Formula	Functional	Minimum adatom–Mo distance at the TS of the lowest-barrier hop [Å]	Transition-state height above the clean surface's topmost atom, for the lowest-barrier hop [Å]	q_Bader at the saddle point of the easiest hop [e]	Magnitude of the adatom's Hirshfeld spin moment at the transition state of the lowest-barrier hop [μ_B]
one Cu adatom on the Mo(110) surface biaxially compressed by 3%	r2SCAN+rVV10	2.48	2.05	-0.19	0.00